{"compound": "RbPS3(110)", "space_group": "Immm, #71", "system": "16.1 Å film", "method": "r2SCAN meta-GGA", "electron affinity [eV]": 3.2}
{"compound": "GaAlSe3", "system": "nanosheet", "method": "HSE06 hybrid DFT", "electron affinity [eV]": 3.8}
{"compound": "KAt(001)", "space_group": "Fm-3m, #225", "system": "14.4 Å film", "method": "r2SCAN+D3(BJ)-ATM", "electron affinity [eV]": 1.9}
{"compound": "ScBi3O6(010)", "space_group": "P2_1/c, #14", "system": "9.2 Å film", "method": "r2SCAN meta-GGA", "electron affinity [eV]": 3.0}
{"compound": "InSnSb(11-20)", "space_group": "P3m1, #156", "system": "4.3 Å film", "method": "HSE06 hybrid DFT", "remark": "doubtful", "electron affinity [eV]": 4.0}
{"compound": "In2GaAs3(100)", "space_group": "Cmc2_1, #36", "system": "4.1 Å film", "method": "rMS-RPBEl", "electron affinity [eV]": 3.2}
{"compound": "Rb4SSe", "space_group": "P4/mmm", "system": "(101) surface, 9.0 Å film", "method": "r2SCAN+D3(BJ)", "electron affinity [eV]": 0.8}
{"compound": "WMoSSe3", "space_group": "Pmc21", "system": "sheet, 1 layer", "method": "r2SCAN meta-GGA", "remark": "doubtful", "electron affinity [eV]": 3.9}
{"compound": "InGaAlAs3(11-20)", "space_group": "P3m1, #156", "system": "10.3 Å film", "method": "PBEsol+D3(BJ)", "electron affinity [eV]": 4.1}
{"compound": "Zr2SeTe3", "space_group": "P-3m1, #164", "system": "nanosheet, 1 layer", "method": "HISS", "remark": "doubtful", "electron affinity [eV]": 5.0}
{"compound": "Hf3Ti2S10", "space_group": "C2/m, #12", "system": "nanosheet, 1 layer", "method": "DFT-LDA", "electron affinity [eV]": 5.9}
{"compound": "SrO(10-11)", "space_group": "P6_3/mmc, #194", "system": "14.9 Å film", "method": "r2SCAN meta-GGA", "electron affinity [eV]": 2.4, "experiment": "SrO (Fm-3m): electron affinity = 1 eV"}